r2SCAN predicts that ScPdSn (space group P63mc) (remark: doubtful) has an electronic DOS in a window of about ±0.2 eV centered on the Fermi energy of 0.729 states/eV per atom.
OFR2 predicts that MoIr2Si2 (space group #164) has an electronic DOS in a window of about ±0.2 eV centered on the Fermi energy of 0.752 states/eV per atom.
r2SCAN predicts that Hf2Ta2C3N (space group #47) has an electronic DOS in a window of about ±0.2 eV centered on the Fermi energy of 0.207 states/eV per atom.
r2SCAN predicts that Zr2CoSi2 (space group #12) (+1.6% uniaxial strain along [010]) has an electronic DOS in a window of about ±0.2 eV centered on the Fermi energy of 0.664 states/eV per atom, a strain-induced change in total energy of 2.354 meV atom⁻¹ and a uniaxial stress σ (positive in tension) of 3.058 GPa.